Simulation summary

With PBE0, we obtain for HfZrSn2O8 [Cmm2, orthorhombic] a theoretical smallest valence-to-conduction band gap at the same k-point of 4.854 eV.

Calculations on AuLi2AsTe4 [P-42m, tetragonal] with PBEsol yield an average volume per atom of 29.7 Å3/atom.